First-principles data

We ran PBE+D3(BJ) on a sheet of rhombohedral Y2Se3 (yttrium(III) selenide) (R-3m, rhombohedral) (1 layer) and found that its mean distance to the nearest neighbour is 2.792 Å, its height between the outermost atoms is 6.479 Å and its lattice constant a is 4.094 Å. We ran DFT (r2SCAN) on monoclinic Pd2Si4TiZr (Pm, monoclinic) and found that its lattice constant a is 4.989 Å, its lattice constant b is 3.536 Å and its lattice constant c is 7.143 Å. When K (Im-3m) is calculated with DFT-PBEsol (remark: doubtful), the lattice constant a is 5.172 Å, the mean distance to the nearest neighbour is 4.479 Å and the shortest distance between two atoms is 4.479 Å. In the lab, it shows a = 5.32 Å (bcc, 293 K). When B2 MgY (Pm-3m, cubic) is calculated with DFT (r2SCAN), the computed band gap is 0.0 eV. We ran optB88-vdW on a (11-20)-oriented rhombohedral Al2Fe4NbTa surface (R-3m, rhombohedral) (4.2 Å film) (remark: doubtful: it includes the strain energy of another functional's geometry) and found that its surface energy is 2.8 J/m². When hexagonal AlNiZr (P-62m, hexagonal) is calculated with DFT (LDA), the density of states within about 0.2 eV of the Fermi level is 0.528 states/eV per atom. When a (101) slab of tetragonal Fe2B (diiron boride) (I4/mcm, tetragonal) (8.0 Å film) is calculated with PET-OMat-S (machine-learned potential), the surface energy is 2.7 J/m². When P substituting for S (site 2 of 2) in Ca2HfZrS6 (R3) (1 in 18) is calculated with PBE0@PBE, the computed gap between filled and empty levels is 1.787 eV, the net spin moment of the cell is 1 μB and the largest spin moment on one atom is 0.246 μB. When the (11-20) surface of MoP (P-6m2) (4.9 Å film) is calculated with optB88-vdW (remark: doubtful), the density of states within about 0.2 eV of the Fermi level is 0.413 states/eV per atom. When a (10-10)-oriented trigonal MoN2Ti surface (P-3m1, trigonal) (7.4 Å film) is calculated with DFT (r2SCAN), the density of states within about 0.2 eV of the Fermi level is 0.571 states/eV per atom. We ran HSE06@PBE on a (100)-oriented orthorhombic AlAs5Ga4 surface (Imm2, orthorhombic) (4.0 Å film) (remark: doubtful: the k-points may have missed a band edge, or a crossing of bands) and found that its electron affinity is 3.4 eV. When a (10-10) film of GaP (about 10 Å thick, with Sb for the outermost P) is calculated with DFT-PBE, the work function is 3.8 eV. When the (010) surface of HfSnO4 (Cmmm) (10.4 Å film) is calculated with r²SCAN+rVV10, the ionization potential is 7.3 eV. When orthorhombic NiGe (Pnma) is calculated with DFT (LDA), the density of states within about 0.2 eV of the Fermi level is 0.302 states/eV per atom. When neutral lithium at an interstitial site in SC16 gallium arsenide (32-atom cell, As-rich) is calculated with optB86b-vdW (remark: doubtful: it includes the strain energy of another functional's geometry), the defect formation energy is 0.6 eV. When a sheet of 2H-tungsten ditelluride (P63/mmc, hexagonal) (1 layer) is calculated with PBE0@PBE, the ionization potential is 5.2 eV.